Calculated properties

formula; symmetry; method; net magnetization [μB per atom]
GaSbO₄ (gallium antimonate); P2₁/c; r²SCAN+rVV10; 0.00